DFT results

## amorphous InGaZnO$_{4}$ with a low mass density of 5.24 g cm⁻³, Zn atom (neighbours O at 1.94 and 2.00 Å; H at 1.55 Å; nearest metal In at 2.93 Å; 1.55 Å from the defect) at an O vacancy holding one H (charge 0; as H on metal; the missing O was bonded to 1 In, 1 Ga and 1 Zn; nearest metals Zn at 2.1 Å, Ga at 2.2 Å, In at 2.3 Å, Zn at 2.8 Å and In at 3.0 Å)
LAK on r²SCAN geometries results
remark: a learned potential made the glass; this form is never the stable one in HSE06
spin-up minus spin-down s-electron count in the atomic PAW sphere: -0.004 electrons
l = 1 projected spin population in the atom's PAW augmentation sphere: 0.005 electrons
on-site d spin population (PAW sphere): 0.008 electrons